First-principles data

compound	symmetry	system	theory	remark	result
marcasite FeS2	Pnnm, orthorhombic	+2.4% uniaxial strain along [010]	GGA-PBEsol	-	strain energy per atom 9.702 meV/atom; stress along the uniaxial loading direction (positive for tension) 9.622 GPa
MgBeMn2Te4	Cm	+4.5% uniaxial strain along [010], other dimensions held	GGA-PBEsol	-	net magnetic moment μ 0.00 μB per atom
In2SSe2	R3m, rhombohedral	-	optB88-vdW	doubtful: it includes the strain energy of another functional's geometry	E_form -0.54 eV/atom
L10 FeNi	-	+0.75% uniaxial strain along [110]	CHGNet 0.3.0 (machine-learned potential)	-	minimum optical phonon frequency ω_min at the Γ point (imaginary modes negative) 127.9 cm^-1
palladium silver antimonide (Pd2AgSb)	P4/mmm, tetragonal	-	r²SCAN	-	bulk modulus B0 130 GPa
L12 Pt3Cr	-	-	MACE-MPA-0 (machine-learned potential)	-	shear modulus (VRH average) 105.1 GPa; Young's modulus (Voigt–Reuss–Hill average) 276.3 GPa; C11 357.2 GPa; C12 194.4 GPa; C44 124.6 GPa; isotropic Poisson ratio (VRH) 0.315
magnesium copper fluoride (MgCu2F12)	P-4m2, tetragonal	at 2 GPa	PBE0	-	calculated direct gap Eg,dir 2.278 eV
Ta-Mn-Mo compound TaMn4Mo5	P4/mmm, tetragonal	-	PBEsol+DMFT	doubtful: the result may owe much to the strain of another method's geometry	largest lasting magnetic moment of any d shell in the paramagnetic regime 1.465 μ_B; max. d-shell μ_inst 2.410 μ_B; mass enhancement m*/m 2.417
Zn5MgSe2Te4	P3m1, trigonal	-	PET-MAD-S 1.6 (machine-learned potential)	-	E_form -0.73 eV/atom
HgTe	F-43m	-2% biaxial strain in the (110) plane	r2SCAN-L	-	strain energy per atom 5.135 meV/atom; ⟨σ∥⟩ (tension positive) -1.112 GPa
SnSeS	P3m1, trigonal	-	HSE06+D3(BJ)	-	calculated direct gap Eg,dir 1.680 eV
Mn2PbSTe2	Imm2, orthorhombic	-	PET-OMat-S (machine-learned potential)	not the ground state; without LO-TO splitting	maximum zone-center phonon frequency (no LO-TO splitting) 247 cm^-1
cobalt platinum germanide (Co3PtGe4)	C2/m, monoclinic	-	SevenNet-0 (machine-learned potential)	-	shear modulus (VRH average) 36.37 GPa; Young's modulus (Voigt–Reuss–Hill average) 101.0 GPa; isotropic Poisson ratio (VRH) 0.389; isotropic aggregate VP 4.519 km s⁻¹; vt (polycrystal) 1.927 km s⁻¹; ΘD (elastic) 268.8 K
tin platinum sulfide (SnPt3S8)	C2/m, monoclinic	-	optB88-vdW	doubtful: the reference from which the result counts may be unsound	E_form -0.58 eV/atom
palladium copper boride (Pd6Cu2B)	Fm-3m, cubic	+1% biaxial strain in the (001) plane	r²SCAN	doubtful	strain energy per atom 1.088 meV/atom
Ti-Nb-Ir compound Ti5NbIr6	Immm, orthorhombic	-	r²SCAN	-	theoretical density 13.72 g/cm3; average nearest-neighbor distance 2.625 Å; unit-cell edge length a 4.185 Å; cell parameter along the b axis 7.023 Å; lattice constant c 12.24 Å; avg. NN distance at the Ir site (13 neighbors) 2.819 Å